DFT results

Ca2PdAlO6 (space group P21/c, monoclinic) by r2SCAN meta-GGA -> states at the Fermi level 0.54 per eV per atom
BaZnGe (space group P63/mmc, hexagonal) by r2SCAN meta-GGA -> bulk modulus 46 GPa